First-principles data

r²SCAN predicts that a-InGaZnO<sub>4</sub> (cooled at 3 K/ps) with interstitial O (charge -1, with O bonded to Zn at 1.95 Å, Zn at 2.06 Å) (remark: a learned potential made the glass) has an AIM charge q(O) of that atom of -0.90 e.
r²SCAN predicts that interstitial O in amorphous In-Ga-Zn oxide (In:Ga:Zn = 1:4:1) (charge -1, with O bonded to Ga at 1.89 Å, Ga at 2.05 Å, In at 2.07 Å) (remark: a learned potential made the glass) has an AIM charge q(O) of that atom of -1.15 e.